Calculations on HfGe2 (Cmcm) with DFT (r2SCAN) yield an imaginary part of the interband dielectric function at 0.5 eV of 49, an imaginary part of the interband dielectric function at 0.75 eV of 39, an imaginary part of the interband dielectric function at 1 eV of 34, an imaginary part of the interband dielectric function at 1.25 eV of 32, an imaginary part of the interband dielectric function at 1.5 eV of 30 and an imaginary part of the interband dielectric function at 2 eV of 27.

Calculations on Nb3InBi5 (P6/mmm) with r2SCAN+rVV10 yield an imaginary part of the interband dielectric function at 0.5 eV of 68, an imaginary part of the interband dielectric function at 0.75 eV of 31, an imaginary part of the interband dielectric function at 1 eV of 20, an imaginary part of the interband dielectric function at 1.25 eV of 23, an imaginary part of the interband dielectric function at 1.5 eV of 26 and an imaginary part of the interband dielectric function at 2 eV of 18.

Calculations on NiAuZn6 (C2/m) with DFT (r2SCAN) yield an imaginary part of the interband dielectric function at 0.5 eV of 47, an imaginary part of the interband dielectric function at 0.75 eV of 39, an imaginary part of the interband dielectric function at 1 eV of 38, an imaginary part of the interband dielectric function at 1.25 eV of 30, an imaginary part of the interband dielectric function at 1.5 eV of 27 and an imaginary part of the interband dielectric function at 2 eV of 23.

With DFT (r2SCAN), we obtain for Y3Zr4 (P63/m) an imaginary part of the interband dielectric function at 3 eV of 13 and an imaginary part of the interband dielectric function at 5 eV of 5.7.

Calculations on Sc3AuSi3 (C2/m) with DFT (r2SCAN) yield an imaginary part of the interband dielectric function at 0.5 eV of 67, an imaginary part of the interband dielectric function at 0.75 eV of 51, an imaginary part of the interband dielectric function at 1 eV of 27, an imaginary part of the interband dielectric function at 1.25 eV of 16, an imaginary part of the interband dielectric function at 1.5 eV of 15 and an imaginary part of the interband dielectric function at 2 eV of 17.

Calculations on Ni5AlSb (P4/mmm) with DFT (r2SCAN) yield an imaginary part of the interband dielectric function at 3 eV of 9.8 and an imaginary part of the interband dielectric function at 5 eV of 7.6.

With DFT (r2SCAN), we obtain for TiNb3 (Fm-3m) an imaginary part of the interband dielectric function at 3 eV of 18 and an imaginary part of the interband dielectric function at 5 eV of 13.

With DFT (r2SCAN), we obtain for Sc2MgIn3 (Cmmm) an imaginary part of the interband dielectric function at 0.5 eV of 61, an imaginary part of the interband dielectric function at 0.75 eV of 51, an imaginary part of the interband dielectric function at 1 eV of 30, an imaginary part of the interband dielectric function at 1.25 eV of 26, an imaginary part of the interband dielectric function at 1.5 eV of 24 and an imaginary part of the interband dielectric function at 2 eV of 24.

With DFT (r2SCAN), we obtain for Sr2MgAg3Sn4 (P-4m2) an imaginary part of the interband dielectric function at 3 eV of 14 and an imaginary part of the interband dielectric function at 5 eV of 5.3.

With r2SCAN+U+rVV10, we obtain for MnIrBr6 (P-31m) an imaginary part of the interband dielectric function at 3 eV of 2.0 and an imaginary part of the interband dielectric function at 5 eV of 3.0.

With r2SCAN+rVV10, we obtain for Hf2Te3 (C2/m) an imaginary part of the interband dielectric function at 0.5 eV of 47, an imaginary part of the interband dielectric function at 0.75 eV of 31, an imaginary part of the interband dielectric function at 1 eV of 19, an imaginary part of the interband dielectric function at 1.25 eV of 13, an imaginary part of the interband dielectric function at 1.5 eV of 10 and an imaginary part of the interband dielectric function at 2 eV of 11.

With DFT (r2SCAN), we obtain for ZnAl5S8 (F-43m) an imaginary part of the interband dielectric function at 0.5 eV of 6.1, an imaginary part of the interband dielectric function at 0.75 eV of 2.9, an imaginary part of the interband dielectric function at 1 eV of 1.4, an imaginary part of the interband dielectric function at 1.25 eV of 0.28, an imaginary part of the interband dielectric function at 1.5 eV of 0.07 and an imaginary part of the interband dielectric function at 2 eV of 0.18.

With DFT (r2SCAN), we obtain for V6CrFe2 (P-3m1) an imaginary part of the interband dielectric function at 0.5 eV of 108, an imaginary part of the interband dielectric function at 0.75 eV of 75, an imaginary part of the interband dielectric function at 1 eV of 56, an imaginary part of the interband dielectric function at 1.25 eV of 42, an imaginary part of the interband dielectric function at 1.5 eV of 35 and an imaginary part of the interband dielectric function at 2 eV of 28.

With DFT (r2SCAN), we obtain for VRh3 (Pmmn) an imaginary part of the interband dielectric function at 3 eV of 27 and an imaginary part of the interband dielectric function at 5 eV of 7.1.

Calculations on CaCu2Al3 (P6/mmm) with DFT (r2SCAN) yield an imaginary part of the interband dielectric function at 0.5 eV of 39, an imaginary part of the interband dielectric function at 0.75 eV of 14, an imaginary part of the interband dielectric function at 1 eV of 17, an imaginary part of the interband dielectric function at 1.25 eV of 30, an imaginary part of the interband dielectric function at 1.5 eV of 31 and an imaginary part of the interband dielectric function at 2 eV of 26.

With DFT (r2SCAN), we obtain for Na8AuHg2 (C2/m) an imaginary part of the interband dielectric function at 3 eV of 1.4 and an imaginary part of the interband dielectric function at 5 eV of 1.6.